Calculated properties

r2SCAN predicts that tetragonal Sr₂Au₂Sn (P4/mbm) has a bulk modulus B of 48 GPa.
r²SCAN+rVV10 predicts that Rb3Y(BO3)2 (Pnnm) has a bulk modulus B of 79 GPa.
r2SCAN predicts that orthorhombic GeO₂ (Fdd2) has a bulk modulus B of 25 GPa. As measured, GeO2 (amorphous) has a bulk modulus of 23.9 GPa.
r2SCAN gives Ti4BN2 (Cmcm) a bulk modulus B of 232 GPa.